Computed values

Formula & System & Method & Remark & Result \\
\hline
InGaZnO$_4$ in the amorphous phase & O atom (bonded to 3 Ga; 2.52 Å from the defect) at an O vacancy (charge 0; the missing O was bonded to 1 Ga and 2 Zn; nearest metals Ga at 1.5 Å, Zn at 1.5 Å, Zn at 2.2 Å, Ga at 3.2 Å and Ga at 3.6 Å) & HSE06 on r2SCAN geometries & such values missed their lab check; a learned potential made the glass & quadrupole coupling C_Q of ¹⁷O 4.10 MHz \\
amorphous In-Ga-O with In:Ga = 1:2 & O atom (bonded to 1 In and 2 Ga; 2.88 Å from the defect) at interstitial H (charge -1; as H on metal; nearest metals In at 1.8 Å, Ga at 2.1 Å, Ga at 3.1 Å, Ga at 3.4 Å and Ga at 3.7 Å) & HSE06 on r2SCAN geometries & such values missed their lab check; a learned potential made the glass; usually not the lowest form at this charge & quadrupole coupling C_Q of ¹⁷O 5.67 MHz \\
amorphous oxide with a metal composition of In:Ga:Zn = 1:3:2 & O atom (bonded to 2 Ga and 1 Zn at 1.84 to 1.93 Å), quenched sample no. 7, free of defects & HSE06 on r2SCAN geometries & such values missed their lab check; a learned potential made the glass & quadrupole coupling C_Q of ¹⁷O 5.63 MHz \\
amorphous In-Zn-O with In:Zn = 1:3 & O atom (bonded to 4 Zn; 3.01 Å from the defect) at interstitial H (charge +1; as a hydroxyl; nearest metals Zn at 2.5 Å, Zn at 2.5 Å, Zn at 2.6 Å, Zn at 2.6 Å and Zn at 2.6 Å) & HSE06 on r2SCAN geometries & such values missed their lab check; a learned potential made the glass; includes a lasting rearrangement of the glass & quadrupole coupling C_Q of ¹⁷O -3.33 MHz \\
amorphous In-Ga-O with In:Ga = 3:1 & O atom (bonded to 1 In and 2 Ga at 1.86 to 2.25 Å), quenched sample no. 1, free of defects & r2SCAN with semicore states & such values missed their lab check; a learned potential made the glass & quadrupole coupling C_Q of ¹⁷O -3.93 MHz \\
amorphous In-Ga-Zn oxide (In:Ga:Zn = 2:1:1) & O atom (bonded to 2 In and 1 Ga; 3.42 Å from the defect) at interstitial H (charge -1; as H on metal; nearest metals Zn at 1.5 Å, Ga at 2.1 Å, In at 2.6 Å, In at 3.2 Å and Ga at 3.5 Å) & r²SCAN & such values missed their lab check; a learned potential made the glass; usually not the lowest form at this charge & quadrupole coupling C_Q of ¹⁷O 4.79 MHz; field-gradient asymmetry η 0.34 \\
amorphous oxide with a metal composition of In:Ga:Zn = 1:2:1 & O atom (bonded to 1 In and 2 Ga; 2.60 Å from the defect) at an O vacancy holding one H (charge -1; as H on metal; the missing O was bonded to 1 In and 2 Ga; nearest metals In at 1.6 Å, Ga at 1.7 Å, Ga at 2.0 Å, Zn at 3.4 Å and In at 3.8 Å) & r²SCAN & such values missed their lab check; a learned potential made the glass; metals trap two of the electrons, and in HSE06 such forms are almost never as stable as charge +1 & quadrupole coupling C_Q of ¹⁷O 4.57 MHz; field-gradient asymmetry η 0.31 \\
amorphous In-Ga-Zn oxide (In:Ga:Zn = 4:2:3) & O atom (bonded to 3 In at 2.05 to 2.11 Å), defect-free, quenched sample 2 & r2SCAN with semicore states & such values missed their lab check; a learned potential made the glass & quadrupole coupling C_Q of ¹⁷O 5.76 MHz \\
amorphous In-Zn oxide (In:Zn = 1:1) & O atom (bonded to 4 In; 3.09 Å from the defect) at interstitial H (charge +1; as a hydroxyl; nearest metals In at 2.6 Å, Zn at 2.6 Å, In at 2.7 Å, In at 2.9 Å and In at 3.0 Å) & HSE06 on r2SCAN geometries & such values missed their lab check; a learned potential made the glass; includes a lasting rearrangement of the glass & quadrupole coupling C_Q of ¹⁷O -2.76 MHz \\
amorphous Ga-Zn-O with Ga:Zn = 5:1 & O atom (bonded to 3 Ga; 3.68 Å from the defect) at an O vacancy holding one H (charge +1; as H on metal; the missing O was bonded to 2 Ga and 2 Zn; nearest metals Ga at 1.9 Å, Zn at 2.0 Å, Zn at 2.3 Å, Ga at 2.4 Å and Ga at 3.2 Å) & r²SCAN & such values missed their lab check; a learned potential made the glass & quadrupole coupling C_Q of ¹⁷O 5.95 MHz; field-gradient asymmetry η 0.80 \\
amorphous oxide with a metal composition of In:Ga:Zn = 2:2:1 & O atom (bonded to 2 In and 1 Ga; 3.76 Å from the defect) at interstitial H (charge -1; as H on metal; nearest metals In at 1.7 Å, Ga at 2.5 Å, Ga at 2.6 Å, Ga at 3.3 Å and Ga at 3.3 Å) & LAK on r2SCAN geometries & such values missed their lab check; a learned potential made the glass; the structure isn't a minimum in HSE06; usually not the lowest form at this charge & quadrupole coupling C_Q of ¹⁷O 4.14 MHz \\
amorphous oxide with a metal composition of In:Ga:Zn = 5:1:3 & O atom (bonded to 1 In and 3 Zn at 1.92 to 2.25 Å), quenched sample no. 3, free of defects & LAK on r2SCAN geometries & such values missed their lab check; a learned potential made the glass & quadrupole coupling C_Q of ¹⁷O 2.71 MHz \\